Computed values

When Cs2Si2O3S2 (Cmc21) is calculated with r²SCAN+rVV10, the theoretical density is 3.67 g cm⁻³, the decomposition energy ΔE$_{d}$ (compound minus competing phases) is -13 meV per atom and the atomization energy per atom is 5.13 eV/atom. When the lanthanum lutetium aluminum oxide LaLuAl$_{2}$O$_{6}$ (R3) is calculated with HSE06 hybrid DFT, the calculated smallest direct band-gap energy E$_{g}$,dir is 6.78 eV. When the europium beryllium silicide EuBeSi (I4$_{1}$md) is calculated with r2SCAN meta-GGA, the volume is 19.3 A^3/atom. When La$_{3}$(CN$_{2}$)$_{4}$Br (P2$_{1}$/m) is calculated with r²SCAN+rVV10, the modulus of elasticity in shear is 34 GPa and the Young's modulus (Y) is 90 GPa. When RbFeAs (P4/nmm) is calculated with r2SCAN meta-GGA, the theoretical density is 3.63 g cm⁻³, the decomposition energy ΔE$_{d}$ (compound minus competing phases) is 37 meV per atom, the atomization energy per atom is 3.10 eV/atom and the density of states at the Fermi energy is 0.68 per eV per atom. When the thallium cadmium chloride TlCdCl$_{3}$ (Pnma) is calculated with DFT (PBE), the theoretical density is 4.96 g cm⁻³, the decomposition energy ΔE$_{d}$ (compound minus competing phases) is -14 meV per atom and the atomization energy per atom is 2.53 eV/atom. As measured, TlCdCl3 (phase not stated) has a density of 5.31 g/cm³. When the sodium actinium rhenium oxide NaAcRe$_{2}$O$_{6}$ (Pmma) is calculated with r2SCAN meta-GGA, the net spin moment is 0.00 Bohr magnetons per atom. When the Ca-La-Co compound CaLa$_{2}$Co$_{6}$ (I4$_{1}$/amd) is calculated with DFT (PBE), the volume is 16.2 A^3/atom.